the reaction Sc(acac)3* + H* → Sc(acac)2* + Hacac* on Al/Sc-terminated Al3Sc(111) (Hacac: acetylacetone (enol), acac: acetylacetonate) was studied in harmonic transition-state theory on RPBE//rev-vdW-DF2 (remark: DFT didn't follow the whole path), where its log10 of the forward rate constant in s⁻¹ (200 °C, per site at unit coverages) equals -5.4, its log10 of the forward rate constant in s⁻¹ (300 °C, per site at unit coverages) equals -2.0, its log10 of the forward rate constant in s⁻¹ (400 °C, per site at unit coverages) equals 0.3 and its log10 of the backward rate constant in s⁻¹ (300 °C, per site at unit coverages) equals 10.7.
Within harmonic transition-state theory on RPBE//rev-vdW-DF2, the elementary step CH$_3$NH$_2$* → CH$_3$NH* + H* on the Si-terminated (011) surface of IrSi (axes b < a < c) is found to have a log10 of the forward rate constant in s⁻¹ (200 °C) of 6.4, a log10 of the forward rate constant in s⁻¹ (300 °C) of 7.5, a log10 of the forward rate constant in s⁻¹ (400 °C) of 8.3, a log10 of the backward rate constant in s⁻¹ (300 °C, per site at unit coverages) of 6.3 and a log10 of the reaction probability per collision from the gas (300 °C) of -1.9.
Within harmonic transition-state theory on rev-vdW-DF2, the elementary step CH$_3$N(CH$_2$)CH$_2$O* + O* → CH$_3$N(CH$_2$)CHO* + OH* on Cu(111) (remark: this method missed its lab check on barriers) is found to have a log10 of the forward rate constant in s⁻¹ (200 °C, per site at unit coverages) of 9.3, a log10 of the forward rate constant in s⁻¹ (300 °C, per site at unit coverages) of 10.0, a log10 of the forward rate constant in s⁻¹ (400 °C, per site at unit coverages) of 10.5 and a log10 of the backward rate constant in s⁻¹ (300 °C, per site at unit coverages) of 2.2.
Within harmonic transition-state theory on RPBE//rev-vdW-DF2, the reaction AlH(CH$_3$)Cl(a) → AlH(CH$_3$)(a) + Cl(a) on Al-terminated γ-TiAl(110) is found to have a log10 of the forward rate constant in s⁻¹ (200 °C) of 10.4, a log10 of the forward rate constant in s⁻¹ (300 °C) of 10.8, a log10 of the forward rate constant in s⁻¹ (400 °C) of 11.1, a log10 of the backward rate constant in s⁻¹ (300 °C, per site at unit coverages) of 11.8 and a log10 of the reaction probability per collision from the gas (300 °C) of 0.0.
cyclo[C(C)CCHCHCHCH](ads) + O(ads) → cyclo[C(C)CCCHCHCH](ads) + OH(ads) on Ru(10$\bar{1}$5) was studied in harmonic transition-state theory on r²SCAN+rVV10//rev-vdW-DF2 (remark: the same calculation in rev-vdW-DF2 missed its lab check on barriers), where its log10 of the forward rate constant in s⁻¹ (200 °C, per site at unit coverages) equals -5.0, its log10 of the forward rate constant in s⁻¹ (300 °C, per site at unit coverages) equals -1.9, its log10 of the forward rate constant in s⁻¹ (400 °C, per site at unit coverages) equals 0.4 and its log10 of the backward rate constant in s⁻¹ (300 °C, per site at unit coverages) equals 4.4.
Within harmonic transition-state theory on r²SCAN+rVV10//rev-vdW-DF2, the reaction CH2CH(CH)O* + O* → CH2CH(C)O* + OH* on Rh(211) (remark: the same calculation in rev-vdW-DF2 missed its lab check on barriers; the slab's lower magnetic state isn't used) is found to have a log10 of the forward rate constant in s⁻¹ (200 °C, per site at unit coverages) of 0.0, a log10 of the forward rate constant in s⁻¹ (300 °C, per site at unit coverages) of 2.2, a log10 of the forward rate constant in s⁻¹ (400 °C, per site at unit coverages) of 3.8 and a log10 of the backward rate constant in s⁻¹ (300 °C, per site at unit coverages) of -3.4.
Within harmonic transition-state theory on rev-vdW-DF2, bond scission in adsorbed TiF$_2$ yielding TiF* + F* on the Si/Ti-terminated (131) plane of the C54 polymorph of TiSi$_2$ (Miller indices for a < b < c) (remark: this method missed its lab check on barriers; the saddle has no imaginary mode on a rigid slab; the surface itself rearranges) is found to have a log10 of the forward rate constant in s⁻¹ (200 °C) of 0.2, a log10 of the forward rate constant in s⁻¹ (300 °C) of 2.4, a log10 of the forward rate constant in s⁻¹ (400 °C) of 3.9 and a log10 of the backward rate constant in s⁻¹ (300 °C, per site at unit coverages) of 10.2.
Within harmonic transition-state theory on rev-vdW-DF2, Ti(NH$_2$)Br$_2$* → TiBr$_2$* + NH$_2$* on N/Ti-terminated TiN(100) (remark: this method missed its lab check on barriers) is found to have a log10 of the forward rate constant in s⁻¹ (200 °C) of -1.8, a log10 of the forward rate constant in s⁻¹ (300 °C) of 0.7, a log10 of the forward rate constant in s⁻¹ (400 °C) of 2.5 and a log10 of the backward rate constant in s⁻¹ (300 °C, per site at unit coverages) of 10.5.